{"compound": "Ga2PBi", "space_group": "No. 122", "method": "HSEsol", "theoretical largest Eg near the Fermi energy [eV]": 0.372, "theoretical HOMO-LUMO gap [eV]": 0.372}
{"compound": "Ca2IrAgC", "space_group": "P4/mmm", "method": "r²SCAN+SOC", "electronic density of states near the Fermi level (within about 0.4 eV) [states/eV per atom]": 0.351}
{"compound": "ordered In0.5Ga0.5P", "space_group": "No. 166", "system": "(11-20)-oriented surface, 9.9 Å film", "method": "HISS+SOC", "E_vac − E_CBM [eV]": 3.96}
{"compound": "Zn5Au2Ca", "space_group": "No. 71", "system": "(100)-oriented surface, 9.5 Å film", "method": "DFT-r2SCAN", "surface energy σ [J/m^2]": 0.96}
{"compound": "Rb3As2", "space_group": "No. 15", "system": "(110)-oriented surface, 6.3 Å film", "method": "DFT-HSE06", "work function [eV]": 1.68}
{"compound": "YLi3As2", "space_group": "No. 164", "system": "(11-20)-oriented surface, 12.6 Å film", "method": "r²SCAN+SOC", "theoretical smallest valence-to-conduction band gap at the same k-point [eV]": 1.372}
{"compound": "W3Ta", "space_group": "No. 71", "system": "(010)-oriented surface, 6.7 Å film", "method": "optB86b-vdW", "work function [eV]": 4.99}
{"compound": "ZnPd5P", "space_group": "No. 123", "system": "neutral Pd_i center, 28-atom cell", "method": "DFT-r2SCAN", "largest displacement magnitude among host-lattice atoms [Å]": 0.155}